When the reaction MoH2Cp2* + O* → MoH2(Cp)* + cyclo[CH(O)CHCHCHCH]* on Mo(110) precovered with 11.4 O per nm² (1.75 nm² cell) is calculated with rev-vdW-DF2 (remark: the layer has a lower arrangement that the search missed; the barrier may be far too high, as the path may not begin at the reactant's lowest pose; the barrier may be too low, as DFT didn't follow the whole path; DFT didn't follow the whole path), the molybdenum-carbon distance in the activated complex (bond being broken) is 3.02 Å, the r(C···O) of the newly forming bond in the transition structure is 1.47 Å, the magnitude of the TS imaginary frequency with the slab atoms held fixed is 147 cm-1, the net atomic Bader charges summed over the adsorbate in the transition state is -0.71 e and the zero-point energy correction to the forward activation energy is 0.00 eV.